Computed values

GFN1-xTB (tight binding) run on WMo2VS8 in Pmm2, +1.5% biaxial strain in the (001) plane finished: mean density of states in a window of roughly ±0.4 eV centred on EF = 0.457 states/eV per atom, energy relative to the unstrained structure = 2.955 meV per atom, mean in-plane stress (negative in compression) = 1.677 GPa
DFT-PBE run on MgO in Fm3̄m finished: ω_max(Γ) of the simulation cell = 542.3 cm⁻¹
DFT (r2SCAN) run on TiVSi2 in Pmm2, +2.4% biaxial strain in the (010) plane finished: first-shell V bond distance (max.) = 2.897 Å, lattice strain perpendicular to the (010) planes = -2.235 %
DFT-PBEsol run on Rb₃CrBr₆ in I4/mmm, at 4 gigapascals finished: volume change = -15.39 %
PBE+D3(BJ) run on LiH₂AlCO₅ in Imma (remark: doubtful) finished: harmonic average of the effective mass of holes over crystal directions = 3.616 m_0
DFT (r2SCAN) run on Zr₂TiNbC₂Si₂ in Pmm2, (010) biaxial strain, ε∥ = +1.6%, ε⊥ = 0 finished: mean distance to the closest neighbouring atom = 2.305 Å, shortest C–neighbor distance in the first coordination shell = 2.157 Å, first-shell C bond distance (max.) = 2.419 Å
DFT-PBEsol run on AgCuAl3 in P3m1 finished: atomic volume = 16.0 Å^3/atom
DFT-PBE run on Al₄AsSb₂P in Pm finished: effective mass of electrons = 0.12 m_0
DFT-PBE run on IrPtGe₂ in Pmc2₁, -3.6% equibiaxial strain in (010) finished: mean density of states in a window of roughly ±0.2 eV centred on EF = 0.160 states/eV per atom, energy relative to the unstrained structure = 39.98 meV per atom, mean in-plane stress (negative in compression) = -11.12 GPa
DFT-PBE run on TaN in P6₃mc, at 8 gigapascals (remark: without LO-TO splitting) finished: highest optical phonon frequency at Γ = 669 cm⁻¹
PBEsol+D3(BJ) run on Zn₂InAl₃O₈ in Cm finished: calculated band gap Eg = 2.31 eV
DFT-PBE run on α-Si₃N₄, -1.2% equibiaxial strain in (0001) finished: energy relative to the unstrained structure = 4.699 meV per atom, mean in-plane stress (negative in compression) = -5.752 GPa